Simulation summary

DFT (PBEsol) gives BiScO₃ (bismuth scandate) (Pnma) (+1.5% uniaxial strain along [100]) a maximum distance from Sc to its first-shell neighbors of 2.134 angstrom and a mean transverse normal strain of -0.469 %.
r2SCAN+rVV10 gives NiPSe₃ (nickel phosphorus triselenide) (R3) (+0.75% biaxial strain in the (0001) plane) an a-axis length of 6.186 angstrom, a lattice parameter c of 19.60 angstrom, a density ρ of 5.010 g/cm^3, a mean NN distance of 2.275 angstrom, a shortest Ni–neighbor distance in the first coordination shell of 2.564 angstrom and a maximum distance from Ni to its first-shell neighbors of 2.566 angstrom.
HSE03 predicts that AlFeO₃ (R32) (at 6 GPa) has a theoretical direct band gap of 3.640 eV and a largest on-site spin moment of 3.903 Bohr magnetons.
DFT (r2SCAN) gives Nb₅ZrN₆ (Cmmm) a heat of formation of -1.3 eV/atom.
PET-OMat-S (machine-learned potential) gives AgNi₂Co₂ (R3̄m) a softest optical mode frequency at q = 0 (negative if unstable) of 59.09 1/cm.
DFT (PBEsol) predicts that HfZrPbBaO₆ (I4̄) has a theoretical energy band gap of 3.3 eV.
DFT (PBEsol) gives ordered W₀.₅Mo₀.₅Te₂ (P3̄m1) (+0.8% biaxial strain in the (0001) plane) a CBM effective mass of 0.51 m0.
PET-MAD-S 1.6 (machine-learned potential) gives ThCr2Si2-type SrPd2Sb2 (I4/mmm) an average volume per atom of 24 Å3/atom.
SevenNet-l3i5 (machine-learned potential) gives ZrCe₃O₈ (C2/m) (at 20 GPa) an average volume per atom of 12 Å3/atom.
MACE-MPA-0 (machine-learned potential) gives YInAl2O6 (R32) a single-crystal elastic constant C11 of -121.7 GPa, a single-crystal elastic constant C12 of 621.7 GPa, a single-crystal elastic constant C13 of 75.18 GPa, a single-crystal elastic constant C33 of 295.4 GPa and a single-crystal elastic constant C44 of 86.47 GPa.
rigid-ion Morse (force field) gives SnGeO4 (Cmmm) (-1.5% uniaxial strain along [001]) (remark: without LO-TO splitting) a highest phonon wavenumber at q = 0 (without LO–TO splitting) of 921 1/cm.
DFT (PBE) predicts that YScAlN3 (Imm2) (remark: without LO-TO splitting) has a highest phonon wavenumber at q = 0 (without LO–TO splitting) of 593 1/cm.